Calculated properties

crystal, space group, system, method, remark, result
Al2PBr3, #122, phosphorus-site silicon, "the study of a defect (r2SCAN, against HSE06's band edges, with one trapped carrier's self-interaction removed)", -, "defect's formation energy in mid-gap, under the growth that favours it 0.89 eV"
Ba3Al3As5, R-3c, -, r2SCAN+rVV10, -, net moment 0.00 μB per atom
CsHf2S4(001), #11, -, DFT (r2SCAN), -, work function 0.98 eV
Cr3Mo2O12(100), #60, slab: large, the study of adsorption in HSE06 (starting from r2SCAN's structures), -, adsorption energy of OH by HSE06 1.23 eV
Ba2InN, Cmcm, -, r2SCAN+rVV10, -, energy of formation -0.59 eV per atom
Ca6Cu23, #225, -, DFT (r2SCAN), -, bulk modulus 82 GPa
Al3VO6, #7, -, r2SCAN+U, -, bulk modulus 246 GPa
Bi5Nb3O16(112), #3, -, DFT (r2SCAN), may be polar, surface energy 0.88 J/m²
MgVO3, #2, no spin, DFT (r2SCAN), -, energy of formation -2.76 eV per atom
Ba2LuGaSnO3, P4/nmm, (102) surface, DFT (r2SCAN), -, work function 2.25 eV
Zn2PI, #33, -, r2SCAN+rVV10, -, shear modulus 20 GPa; Young's modulus 53 GPa
CaAs2O6, #162, -, "r2SCAN+rVV10, averaged at 300 K", -, mean hole mass 5.65 mₑ